amorphous Ga-Zn mixed oxide with a molar Ga-to-Zn ratio of 1:2, Zn atom (bonded to 4 O; 3.02 Å from the defect) at an O vacancy holding one H (charge +1; as H on metal; the missing O was bonded to 3 Ga; nearest metals Ga at 1.8 Å, Ga at 1.9 Å, Ga at 2.5 Å, Zn at 3.4 Å and Zn at 3.6 Å) by r2SCAN (remark: such values missed their lab check; a learned potential made the glass; includes a lasting rearrangement of the glass) => quadrupole coupling C_Q of ⁶⁷Zn 11.4 MHz, field-gradient asymmetry η 0.86
amorphous 1:3:2 indium-gallium-zinc oxide, Zn atom (bonded to 4 O; 3.35 Å from the defect) at an O vacancy (charge +2; the missing O was bonded to 1 In, 1 Ga and 2 Zn; nearest metals Ga at 1.9 Å, Zn at 2.3 Å, Zn at 2.3 Å, In at 2.8 Å and Zn at 3.4 Å) by HSE06 on r²SCAN geometries (remark: such values missed their lab check; a learned potential made the glass) => quadrupole coupling C_Q of ⁶⁷Zn -16.2 MHz